DFT results

| compound | symmetry | system | theory | remark | formation energy [eV] |
|---|---|---|---|---|---|
| palladium indium antimonide Pd9In2Sb | P4/mmm | neutral Pd vacancy (VPd) (site 4 of 4), supercell size: 24 atoms, reference: pure elements | HSE06 | doubtful: it includes the strain energy of another functional's geometry | 1.2 |
| titanium aluminum nitride TiAl3N4 | I4/mmm | neutral antisite Al on the Ti sublattice (AlTi), supercell size: 40 atoms, reference: pure elements | HSE06 | doubtful: it includes the strain energy of another functional's geometry | -0.2 |
| titanium telluride Ti3Te5 | P-1 | neutral Ti vacancy (VTi) (site 3 of 4), tellurium-rich, 32 atoms/cell | BEEF-vdW | doubtful: it includes the strain energy of another functional's geometry | 0.3 |
| Y2Pt3CuGa4 | P-4m2 | neutral Cu-on-Pt antisite (5-fold site), 30-atom cell, from the pure elements | MACE-MPA-0 (machine-learned potential) | - | 1.4 |
| MgPt9Al2 intermetallic | P4/mmm | neutral antisite Mg on the Pt sublattice (MgPt) (site 2 of 4), supercell size: 48 atoms, reference: pure elements | OFR2 | doubtful: it includes the strain energy of another functional's geometry | -1.0 |
| In6NPAs4 | C2 | neutral In vacancy (VIn) (site 2 of 3), supercell size: 36 atoms, reference: pure elements | PBEsol | - | 3.2 |
| MoCuAl10 intermetallic | P-1 | neutral Al vacancy (VAl) (next to 9 Al and 3 Cu), supercell size: 36 atoms, reference: pure elements | r²SCAN+SOC | doubtful: it includes the strain energy of another functional's geometry | 0.2 |
| ruthenium platinum nickel germanide RuPt4NiGe4 | Amm2 | neutral Ge vacancy (VGe) (next to 2 Ni, 4 Pt and 2 Ru), supercell size: 30 atoms, reference: pure elements | PBEsol | - | 2.3 |
| CaRh2Ge2 | P4/nmm | neutral Rh vacancy (5-fold site), 30-atom cell, from the pure elements | PBEsol | - | 1.3 |
| barium scandium iridium oxide Ba2ScIrO6 | Fm-3m | neutral Ba self-interstitial (Ba_i), supercell size: 30 atoms, reference: pure elements | SevenNet-l3i5 (machine-learned potential) | - | 8.0 |
| Mg5Pt6Al intermetallic | Immm | neutral Mg vacancy (VMg) (site 1 of 3), supercell size: 24 atoms, reference: pure elements | PBEsol | - | 2.3 |
| In4AsSb3 | Pmm2 | neutral H interstitial (H_i), supercell size: 32 atoms, reference: pure elements | HSE06 | doubtful: it includes the strain energy of another functional's geometry | 1.1 |